Formula	Symmetry	System	Method	Result
trigonal LiTi₂Co₂Rh₄Sn₃	P3̄m1, No. 164	double counting: fixed, bands: pbesol, kelvin: 600	PBEsol+DMFT at 600 K with a fixed double counting, paramagnetic	DMFT-calculated electronic gap of the paramagnet 0.0 eV; correlation-induced mass enhancement calculated with DMFT 2.04; DMFT electronic specific heat coefficient per formula unit 88.5 mJ/(mol K²); max. long-lived local moment m_z (DMFT, PM phase) 0.71 Bohr magnetons; maximum root-mean-square z component of the instantaneous local moment in DMFT 1.56 Bohr magnetons
TiNb2S4	Pmma	-	r2SCAN+rVV10	calculated bandgap energy 0.08 eV
orthorhombic Ni₂O₃	Fdd2, No. 43	-	r2SCAN+U	rigidity modulus 91 GPa; tensile modulus 234 GPa
orthorhombic SrCrO₃	C222₁, No. 20	-	r2SCAN+U	volume per atom 11.8 Å³/atom
Ag3GaSnO5	P2/c	-	r2SCAN+rVV10	net spin moment 0.00 μB per atom
Nb33B6N14	P321	-	DFT (r2SCAN)	volume per atom 13.0 Å³/atom
monoclinic TiSi₃	P2₁/m, No. 11	-	DFT (r2SCAN)	mass per unit volume 3.56 g/cm3; energy relative to competing phases 70 meV atom⁻¹; cohesive energy 5.01 eV/atom; N(E_F) 0.23 per eV per atom
Mg3ScN3	Pnma	-	DFT (r2SCAN)	formation energy -1.04 eV/atom
orthorhombic CoPd₅Si₃	Amm2, No. 38	-	DFT (r2SCAN)	K_0 180 GPa
Sn3Si3Bi	P-3	-	DFT (r2SCAN)	mass per unit volume 5.28 g/cm3; energy relative to competing phases 105 meV atom⁻¹; cohesive energy 3.62 eV/atom; N(E_F) 0.02 per eV per atom
cubic ScCo₂Ge	Fm3̄m, No. 225	(210)-oriented surface	DFT (r2SCAN)	E_vac − E_F 3.80 eV
Be3Sb2P4	P1	-	r2SCAN+rVV10	net spin moment 0.00 μB per atom